First-principles data

| Compound | Space group | Functional | Result |
|---|---|---|---|
| K$_2$SrCdP$_2$ | Pmc2$_1$, no. 26 | r2SCAN | r2SCAN gap without the coupling 1.03 eV |
| Nb$_2$Zn$_2$Al | Cmmm, no. 65 | r2SCAN | mean Bader basin volume (Nb) 17.2 Å³; mean Bader basin volume (Zn) 16.0 Å³; mean Bader basin volume (Al) 12.7 Å³ |
| CsThReN$_4$ | P2$_1$/m, no. 11 | HSE06 | calculated least direct gap 3.45 eV; calculated band gap with spin-orbit coupling 3.37 eV; calculated least direct gap with spin-orbit coupling 3.44 eV |
| YCuAgAl | F-43m, no. 216 | r2SCAN | absorption of a small sphere in water (400 to 700 nm) 18 μm²/μm³; absorption of a small sphere in water (700 to 1350 nm) 6.6 μm²/μm³ |
| Bi4AuTe7 | P-3m1 | r2SCAN+rVV10 | band centre from the Fermi level (filled shells, Te 5s) -10.99 eV; electrons per atom (filled shells, Te 5p) 4.3; band centre from the Fermi level (filled shells, Te 5p) -2.56 eV |
| RbAgCeCl6 | P-31c | r2SCAN+rVV10 | field gradient Vzz (Cl) -4.26 ×10²¹ V/m²; field gradient's asymmetry (Cl) 0.05; quadrupole coupling size (Cl) 8.42 MHz; highest NQR line (Cl) 4.21 MHz |
| plutonium telluride (PuTe) | Fm-3m, no. 225 | r2SCAN+rVV10 | states at the Fermi level per eV per atom of its element (Pu 6d) 0.30; states at the Fermi level per eV per atom of its element (Pu 5f) 1.71; states at the Fermi level per eV per atom of its element (Te 5s) 0.003; states at the Fermi level per eV per atom of its element (Te 5p) 0.13 |
| Mg$_2$NbPt$_9$ | P4/mmm, no. 123 | r2SCAN | states at Fermi level with spin-orbit coupling 0.71 per eV per atom; cohesive energy with spin-orbit coupling 5.34 eV/atom |